Calculations on the B_Ga–Ca_Ga center in gallium nitride (charge 0, spin 1/2, about Cs symmetry, nucleus: N with 4 Ga at 1.94 to 1.95 Å, 2.99 Å from the atom with the most spin, mean of 2 alike) with PBEsol on HSE06 geometries yield an isotropic ¹⁴N hyperfine coupling a of 3.30 MHz, an axial ¹⁴N hyperfine coupling b (A∥ = a + 2b) of 3.41 MHz and a net spin on the atom (in its Voronoi cell) of 0.064 electrons.